Crystal & Symmetry & Case & Method & Remark & Result \\
\hline
Cd$_3$ZnSe$_4$ & R3m, rhombohedral & on the lattice of Cd3ZnS4 & DFT (r2SCAN) & - & mean NN distance 2.470 angstrom; average distance from the Se site to its 4 nearest neighbors 2.497 angstrom \\
Cs$_2$Mg$_2$SnTe$_4$ & C2/m, monoclinic & - & DFT (r2SCAN) & - & average distance from the Mg site to its 4 nearest neighbors 2.824 angstrom \\
Mg$_2$Cd$_2$S$_3$Se & Cm, monoclinic & - & r²SCAN+D3(BJ) & - & harmonic average of the effective mass of holes over crystal directions 0.571 m₀ \\
V$_5$W$_3$ & Cmmm, orthorhombic & - & DFT (r2SCAN) & - & density 11.81 g cm⁻³; mean NN distance 2.629 angstrom; a 6.096 angstrom; unit-cell edge length b 8.616 angstrom; length of lattice vector c 4.315 angstrom; avg. 1NN shell distance (V site) 2.734 angstrom \\
TaNb2Mo2Rh & I4mm & at 12 GPa & PET-OMAD-S (machine-learned potential) & - & softest optical mode frequency at q = 0 (negative if unstable) 79.78 1/cm \\
WMoSi$_4$C$_6$ & P3m1, trigonal & - & DFT (PBEsol) & - & elastic stiffness c33 482.8 GPa; elastic stiffness c44 95.16 GPa; Poisson's ratio (Hill) 0.260; isotropic aggregate V$_P$ 8.336 km s⁻¹; S-wave velocity of the polycrystalline material 4.748 km s⁻¹; θ$_D$^el 704.3 K \\
TlCu3SeS & C2/m & - & r²SCAN+SOC & doubtful: it includes the strain energy of another functional's geometry & mixing enthalpy with respect to C2/m TlCu$_3$Se$_2$ and C2/m TlCu$_3$S$_2$ 5.242 meV per atom \\
BiScF$_6$ & R-3, rhombohedral & - & PET-MAD-S 1.6 (machine-learned potential) & - & softest optical mode frequency at q = 0 (negative if unstable) -26.40 1/cm \\